| Crystal | Symmetry | Case | Functional | Result |
|---|---|---|---|---|
| TaPtGa | F-43m | - | r²SCAN | calculated energy band gap 1.26 eV |
| Re5Al3(110) surface | P4/mmm | - | r²SCAN | work function φ 4.61 eV |
| ZnAlBiTe | R3m | start: r²SCAN, carriers: holes | G0W0@r²SCAN, with spin-orbit coupling where it matters, averaged at 300 K, over all directions | direction-averaged hole mass from G0W0 0.13 m_0 |
| KMoOCl5(111) surface | C2/m | - | r²SCAN+rVV10 | specific surface energy 0.12 J/m^2 |
| HfTi5GaBiH2 | P4/mmm | - | GGA-PBEsol | total magnetic moment per atom 0.00 μB/atom |
| Sr3NbO5 | P4/mmm | (100) surface | r²SCAN+rVV10 | specific surface energy 1.01 J/m^2 |
| L12 TiPd3 | - | - | r²SCAN | total magnetic moment per atom 0.00 μB/atom |
| Li8Mg4Hg3ZnP8 | Pm | - | r²SCAN | compression modulus 54 GPa |